In2H2SeS (P1), superlattice, 1/1 stacking; LDA; harmonic mean of the directional hole effective masses 1.928 m0